{"formula": "Y₂ZnGa", "sg": "P4/mmm", "xc": "PBEsol", "density of states within about 0.2 eV of the Fermi level [states/eV per atom]": 0.686, "mean Fermi velocity [10⁵ m/s]": 3.334, "shear modulus (Hill average) [GPa]": 40.48, "Young's modulus (Hill average) [GPa]": 101.9, "elastic constant C11 [GPa]": 101.8, "elastic constant C12 [GPa]": 52.84}
{"formula": "K2CdThS4", "sg": "P2/m", "xc": "r2SCAN+D4", "energy of formation [eV per atom]": -1.7}
{"formula": "Pb3MgGeTe5", "sg": "R3m", "case": "on the lattice of Pb3MgSnTe5", "xc": "r2SCAN", "remark": "without LO-TO splitting", "top optical phonon [cm⁻¹]": 195}
{"formula": "rhombohedral KNbO3", "sg": "R3m", "xc": "PET-OMat-S (machine-learned potential)", "mean lattice thermal conductivity at 300 K [W/(m K)]": 7.542, "lattice thermal conductivity across the c axis at 300 K [W/(m K)]": 7.793, "lattice thermal conductivity along the c axis at 300 K [W/(m K)]": 7.038, "mean lattice thermal conductivity at 300 K with a single isotope of each element [W/(m K)]": 7.575, "experimental value": "KNbO3 (orthorhombic, Amm2): thermal conductivity 4 W/(m K)"}
{"formula": "BeCdSn₂Bi₄", "sg": "I-4", "xc": "r2SCAN", "lowest optical phonon at the zone centre (negative if imaginary) [cm⁻¹]": 31.04}
{"formula": "BeAl₂SiAs₄", "sg": "I-42m", "xc": "AFQMC", "cohesive energy [eV/atom]": 3.838}
{"formula": "W3Mo3SnGe", "sg": "R3", "xc": "PET-MAD-S 1.6 (machine-learned potential)", "energy of formation [eV per atom]": 0.1}
{"formula": "half-Heusler CuMgBi", "xc": "PET-OMat-S (machine-learned potential)", "lowest optical phonon at the zone centre (negative if imaginary) [cm⁻¹]": 134.6}
{"formula": "GdMnCo₄", "sg": "F-43m", "xc": "LDA+U+SOC", "remark": "not the ground state", "density of states within about 0.2 eV of the Fermi level [states/eV per atom]": 1.464, "largest spin moment on one atom [μB]": 6.803, "largest orbital moment on one atom, in size [μB]": 0.092}
{"formula": "SrCu₃", "sg": "R-3m", "xc": "PET-OMat-S (machine-learned potential)", "lowest optical phonon at the zone centre (negative if imaginary) [cm⁻¹]": 67.15}
{"formula": "ordered GeS₀.₂Se₀.₆Te₀.₂", "sg": "R3m", "xc": "PBEsol", "hole mass (harmonic mean over directions) [m_e]": 0.204, "shear modulus (Hill average) [GPa]": 32.47, "Young's modulus (Hill average) [GPa]": 79.67, "elastic constant C11 [GPa]": 116.5, "elastic constant C12 [GPa]": 26.14}
{"formula": "ordered Cd₀.₄Zn₀.₆S₀.₆Se₀.₄", "sg": "R3m", "xc": "MS0", "energy of formation [eV per atom]": -0.7}
{"formula": "Zr2Pt2GePb", "sg": "R3m", "xc": "SevenNet-0 (machine-learned potential)", "lowest optical phonon at the zone centre (negative if imaginary) [cm⁻¹]": 47.71}
{"formula": "Cd6SSe5", "sg": "C2/m", "xc": "PET-OMAD-S (machine-learned potential)", "energy of formation [eV per atom]": -0.5}
{"formula": "Ti2NbV2Fe", "sg": "C2/m", "case": "-3% biaxial strain in the (100) plane", "xc": "PET-OMat-S (machine-learned potential)", "volume [Å³ per atom]": 15}
{"formula": "Cs₂MoF₅", "sg": "P4/mmm", "case": "ε_biax = +0.75% in the (001) plane", "xc": "LDA", "remark": "not the ground state", "largest spin moment on one atom [μB]": 2.521}
{"formula": "chalcopyrite CuGaSe₂", "case": "-0.8% strain applied along the [100] axis", "xc": "TASK", "theoretical band gap [eV]": 1.0, "experimental value": "unstrained CuGaSe2 (chalcopyrite, I-42d): band gap 1.7 eV (298 K)"}
{"formula": "Cs₂RbTlPd₂S₄", "sg": "Cm", "xc": "DD-RSH-CAM", "theoretical smallest direct gap [eV]": 2.851}
{"formula": "GaB2NSb2", "sg": "P3m1", "case": "on the lattice of GaB2NAs2", "xc": "TASK", "density of states within about 0.2 eV of the Fermi level [states/eV per atom]": 0.046}
{"formula": "InPb", "sg": "P4/mmm", "case": "same cell size and shape as InSn", "xc": "PBEsol", "lowest optical phonon at the zone centre (negative if imaginary) [cm⁻¹]": 42.24}
{"formula": "ordered Sc₀.₂₅Ga₀.₂₅Al₀.₅N", "sg": "R3m", "case": "ε_biax = +2.25% in the (0001) plane", "xc": "PET-OMAD-S+D3(BJ) (machine-learned potential)", "energy relative to the unstrained cell [meV/atom]": 13.16, "mean in-plane stress, positive in tension [GPa]": 7.947}
{"formula": "InGaAl3N5", "sg": "R3m", "xc": "PBEsol", "hole mass (harmonic mean over directions) [m_e]": 0.652, "shear modulus (Hill average) [GPa]": 93.57, "Young's modulus (Hill average) [GPa]": 239.3, "elastic constant C11 [GPa]": 329.7, "elastic constant C12 [GPa]": 110.2}
{"formula": "RbMgBi", "sg": "P4/nmm", "xc": "WC", "hole mass (harmonic mean over directions) [m_e]": 0.404}
{"formula": "GaAl4P5", "sg": "Imm2", "case": "on the lattice of GaAl4As5", "xc": "HSE06", "theoretical band gap [eV]": 2.5}